{"compound": "tetragonal NiAu intermetallic", "space_group": "P4/nmm", "method": "DFT-r2SCAN", "Fermi-level density of states g(EF) in the presence of SOC [per eV per atom]": 0.66}
{"compound": "hexagonal BiZr₄N₂S", "space_group": "P6̄m2", "method": "DFT-r2SCAN", "formation energy per atom [eV/atom]": -1.44}
{"compound": "tetragonal calcium platinum zinc germanide Ca₂Pt₄ZnGe₃", "space_group": "P4̄m2", "method": "DFT-r2SCAN", "width of the hyperbolic frequency range [eV]": 0.00, "average interband ε₂ between 800 and 2500 nm": 36}
{"compound": "C3H5LiO2", "space_group": "P21/c", "method": "r2SCAN+rVV10", "C11 [GPa]": 20.9, "C12 [GPa]": 9.5, "C13 [GPa]": 9.8, "C22 [GPa]": 34.3, "C23 [GPa]": 10.1, "C33 [GPa]": 17.2}
{"compound": "Ba4Pd3Ga", "space_group": "Pmm2", "method": "DFT-r2SCAN", "unscreened Drude plasma frequency ħω_p [eV]": 2.52, "lowest principal unscreened plasma frequency [eV]": 1.48, "first (lowest) plasmon energy [eV]": 6.23, "solar absorptivity of the opaque material [%]": 51, "T_vis of a 10 nm film [%]": 39, "width of the hyperbolic frequency range [eV]": 0.00}
{"compound": "trigonal rubidium molybdenum fluoride Rb₂MoF₆", "space_group": "P3̄m1", "method": "r2SCAN+U", "hole eff. mass (ab plane) [m_e]": 14, "c-axis hole effective mass [m_e]": 20}
{"compound": "orthorhombic Ti₅MnFe₆ intermetallic", "space_group": "Immm", "method": "r2SCAN + SOC", "MAE density [MJ/m³]": 0.039, "magnetocrystalline anisotropy (MCA) [meV per magnetic atom]": 0.0055, "magnetic polarization J (spin only) [T]": 0.60}
{"compound": "monoclinic VO(SeO₃)", "space_group": "P2₁/c", "method": "r2SCAN+U", "Curie–Weiss temperature [K]": 7.4}